Computed values

AlCu3LiSbO6 in P6322, (10-10) slab
functional: DFT (r2SCAN)
surface energy: 1.0 J/m²

AlCuMgLi in F-43m, (331) slab
functional: DFT (r2SCAN)
surface energy: 1.1 J/m²

Zr6FeBr12 in R-3, (13-41) slab
functional: r²SCAN+rVV10
surface energy: 0.3 J/m²

Ag5Cu3Pt8 in R-3m, (10-14) slab
functional: r²SCAN+rVV10
surface energy: 2.0 J/m²

ScW2Mo in P3m1, (11-22) surface
functional: DFT (r2SCAN)
surface energy: 2.6 J/m²

TcNbTe in F-43m, (110) slab
functional: DFT (r2SCAN)
surface energy: 1.6 J/m²

WZr15N16 in Im-3m, (100) slab
functional: DFT (r2SCAN)
surface energy: 1.6 J/m²

InAl4N5 in Cmc21, (100) surface
functional: DFT (r2SCAN)
surface energy: 2.1 J/m²

Zn2AsBr in Pna21, (100) slab
functional: r²SCAN+rVV10
surface energy: 0.4 J/m²

Ru4CdPb3O14 in Pmna, (100) slab
functional: DFT (r2SCAN)
surface energy: 1.0 J/m²

Ru8ThNd7O24 in Pm, (10-2) slab
functional: DFT (r2SCAN)
surface energy: 1.5 J/m²

Fe3Te4 in C2/c, (201) slab
functional: DFT (r2SCAN)
surface energy: 0.3 J/m²